Computed values

* FeAlO3 (R3c, No. 161): r²SCAN+U net magnetization 0.00 μB per atom [measured: FeAlO3 (orthorhombic, Pna21): saturation moment per atom 0.08 μB (powder, approximate, spontaneous magnetization per Fe)]